Within DFT (r2SCAN), Cu4Zn3 [R-3m, no. 166] is found to have a volumetric mass density of 8.70 g/cm³, a formation energy with respect to competing phases of 15 meV/atom, a cohesive energy per atom of 2.94 eV atom⁻¹ and a DOS at the Fermi level of 0.25 per eV per atom.

Within DFT (PBE), lanthanum sulfide bromide (LaSBr) [P21/c, no. 14] is found to have a theoretical direct band gap of 2.73 eV.

lithium hexafluoroplatinate(IV) (Li2PtF6) [P42/mnm, no. 136] was studied in hybrid DFT (HSE06), where its theoretical band-gap energy equals 4.82 eV.

Ag2YBiS4 [R-3m] was studied in DFT (r2SCAN), where its heat of formation equals -0.92 eV atom⁻¹.

ordered Cs0.5Rb0.5I [R-3m, no. 166] was studied in DFT (r2SCAN), where its net magnetization equals 0.00 Bohr magnetons per atom.

Within r2SCAN+U, Rb2CuCoF6 [Cmmm, no. 65] is found to have a volumetric mass density of 4.83 g/cm³ and a formation energy with respect to competing phases of 15 meV/atom.

Within DFT (r2SCAN), TaO2 [P21/c] is found to have a net magnetization of 0.00 Bohr magnetons per atom.

Tl2LuYO4 [P3m1] was studied in hybrid DFT (HSE06), where its theoretical band-gap energy equals 2.59 eV.

EuSeO3 [P-1] was studied in DFT (r2SCAN), where its average volume per atom equals 17.5 Å3/atom.

Within r2SCAN with independent particles and HSE06's gap, at 589 nm, Cu6TaVS8 [F-43m, no. 216] (gap: HSE06, wavelength: 589, thickness: 500) is found to have a sub-direct-gap refractive index n(589 nm) of 2.82 and a birefringence Δn at 589 nm for a photon energy below the direct gap of 0.000.

Within DFT (PBE), MgMnCo4 [F-43m, no. 216] is found to have an average volume per atom of 12.7 Å3/atom.

Within DFT (r2SCAN), CaLu3Au4 [Im-3m, no. 229] is found to have a net magnetization of 0.00 Bohr magnetons per atom.

Within r2SCAN+rVV10, SrPb2(PF6)F5 [P1, no. 1] is found to have a volumetric mass density of 5.73 g/cm³ and a cohesive energy per atom of 4.45 eV atom⁻¹.

Within r2SCAN+U, Ba2NiRhO6 [Fm-3m, no. 225] is found to have a heat of formation of -1.90 eV atom⁻¹.

MgVO2 [R-3m] was studied in DFT (r2SCAN), where its shear modulus G equals 121 GPa and its E equals 296 GPa.

Within DFT (r2SCAN), TaReSi [Ima2, no. 46] is found to have a shear modulus G of 124 GPa and an E of 322 GPa.